Calculated properties

wurtzite GaN (space group P63mc), Fe on Ga's site next to interstitial H, charge 0, spin 2, about Cs symmetry, nucleus: Ga with 4 N at 1.93 to 1.96 Å, 2.75 Å from the atom with the most spin, mean of 2 alike / PBEsol on HSE06 geometries (remark: the isotropic part lacks core polarization) / ⁶⁹Ga isotropic hyperfine coupling: 6.45 MHz / Ga-69 dipolar hyperfine constant A_dip (A∥ = A_iso + 2A_dip): 1.08 MHz
β-Ga2O3 (space group No. 12), As(O) defect, charge 0, spin 1/2, on the O site with 3 Ga at a mean 1.91 Å, about Cs symmetry, nucleus: Ga with 3 O at 1.83 to 1.84 Å and 1 As at 2.26 Å, 2.26 Å from the atom with the most spin / DD-PBE0 on HSE06 geometries (remark: this charge is never the stable one; the isotropic part lacks core polarization) / ⁶⁹Ga isotropic hyperfine coupling: -56.2 MHz / Ga-69 dipolar hyperfine constant A_dip (A∥ = A_iso + 2A_dip): 3.80 MHz